With r²SCAN+rVV10, we obtain for Sb (0001) in contact with ZrO2 (100) (polar orthorhombic hafnia type) a spacing of 2.44 Å. With r²SCAN+rVV10, we obtain for Fe (110) in contact with wurtzite-type ZnO (10−10) a spacing of 1.72 Å. Calculations on V(110) on ZrO2(110) (polar orthorhombic hafnia structure) with r²SCAN+rVV10 yield a spacing of 1.21 Å. With r²SCAN+rVV10, we obtain for Rh (001) in contact with orthorhombic perovskite-type LaScO3 (100) a spacing of 1.59 Å. With r²SCAN+rVV10, we obtain for Al (111) in contact with Al2O3 (11−20) (corundum type) a spacing of 1.79 Å. With r²SCAN+rVV10, we obtain for Fe (110) in contact with Al2O3 (01−12) (corundum type) a spacing of 2.04 Å. Calculations on Hf (0001) in contact with HfO2 (−111) (baddeleyite type) with r²SCAN+rVV10 yield a spacing of 1.56 Å. Calculations on Ir(001) on Sr-ended SrHfO3(101) (orthorhombic perovskite structure) with r²SCAN+rVV10 yield a spacing of 2.29 Å. Calculations on Ni(001) on TiO2(101) (anatase structure) with r²SCAN+rVV10 yield a spacing of 1.52 Å. Calculations on Hf (0001) in contact with Hf-terminated orthorhombic perovskite-type SrHfO3 (101) with r²SCAN+rVV10 yield a spacing of 2.21 Å. With r²SCAN+rVV10, we obtain for Pt (001) in contact with zircon-type HfSiO4 (100) a spacing of 1.80 Å. Calculations on W (110) in contact with X2 oxyorthosilicate-type Y2SiO5 (−111) with r²SCAN+rVV10 yield a spacing of 1.78 Å. With r²SCAN+rVV10, we obtain for Ta (110) in contact with TiO2 (101) (rutile type) a spacing of 1.43 Å. Calculations on V (110) in contact with olivine-type Mg2SiO4 (100) with r²SCAN+rVV10 yield a spacing of 2.11 Å. With r²SCAN+rVV10, we obtain for Co (0001) in contact with Pb-terminated tetragonal perovskite-type PbTiO3 (100) a spacing of 2.30 Å. Calculations on V(110) on LiTaO3(10−10) (lithium niobate structure) with r²SCAN+rVV10 yield a spacing of 1.32 Å. Calculations on Ir(001) on Y2O3(110) (bixbyite structure) with r²SCAN+rVV10 yield a spacing of 2.26 Å. Calculations on Al3Sc (111) in contact with Al-terminated γ-LiAlO2-type LiAlO2 (101) with r²SCAN+rVV10 yield a spacing of 1.79 Å. Calculations on Pt(001) on ZrSiO4(100) (zircon structure) with r²SCAN+rVV10 yield a spacing of 1.88 Å. Calculations on Fe (110) in contact with Ca-terminated orthorhombic perovskite-type CaSnO3 (010) with r²SCAN+rVV10 yield a spacing of 2.43 Å. With r²SCAN+rVV10, we obtain for Na (110) in contact with Hf-terminated orthorhombic perovskite-type SrHfO3 (101) a spacing of 2.00 Å. With r²SCAN+rVV10, we obtain for Y(0001) on LiF(110) (rock salt structure) a spacing of 2.43 Å. Calculations on Ni(001) on Hf-ended SrHfO3(101) (orthorhombic perovskite structure) with r²SCAN+rVV10 yield a spacing of 2.02 Å. With r²SCAN+rVV10, we obtain for Pd (111) in contact with ZrO2 (−111) (baddeleyite type) a spacing of 1.61 Å. With r²SCAN+rVV10, we obtain for Ni (001) in contact with scheelite-type HfGeO4 (001) a spacing of 1.53 Å. Calculations on V(110) on YF3(010) (β-YF3 structure) with r²SCAN+rVV10 yield a spacing of 2.14 Å. With r²SCAN+rVV10, we obtain for Rh (111) in contact with lithium niobate-type LiTaO3 (10−10) a spacing of 2.05 Å. Calculations on Ir(111) on CaWO4(001) (scheelite structure) with r²SCAN+rVV10 yield a spacing of 2.28 Å. With r²SCAN+rVV10, we obtain for Ru (0001) in contact with wurtzite-type BeO (11−20) a spacing of 2.25 Å. Calculations on Hf (0001) in contact with K-terminated cubic perovskite-type KMgF3 (001) with r²SCAN+rVV10 yield a spacing of 2.66 Å. Calculations on Pd (001) in contact with Sr-terminated orthorhombic perovskite-type SrHfO3 (101) with r²SCAN+rVV10 yield a spacing of 2.34 Å. With r²SCAN+rVV10, we obtain for Ir (001) in contact with ZrO2 (101) (tetragonal zirconia type) a spacing of 1.56 Å.